DFT results

Calculations on a Sc–Mn defect pair ($\mathrm{Sc_{Ga}}$–$\mathrm{Mn_{Ga}}$) in α-gallium(III) nitride (charge +1, spin 3/2, about Cs symmetry, nucleus: Mn with 4 N at 1.85 to 1.96 Å, part of the defect and with the most spin) with DD-PBE0 on HSE06 geometries (remark: not checked against measurements) yield a C$_{Q}$(⁵⁵Mn) of -80.6 MHz.

With r2SCAN on HSE06 geometries, we obtain for Mn substituting for Mg in rock-salt magnesia (charge +2, spin 3/2, about Oh symmetry, nucleus: Mn with 6 O at 1.93 Å, part of the defect and with the most spin) (remark: not checked against measurements) a C$_{Q}$(⁵⁵Mn) of 0.00 MHz.